Computed values

single platinum adatom on copper (110) subjected to 3% in-plane biaxial compression by r2SCAN+rVV10 -> shortest distance to an Cu atom at the transition state of the lowest-barrier hop 2.38 angstrom, height h at the TS of the most favorable hop, above the top atom of the clean surface 1.16 angstrom, Bader charge in the transition state (TS) of the easiest hop -0.59 e, unsigned Hirshfeld spin moment of the adatom in the transition state for the easiest hop 0.00 μB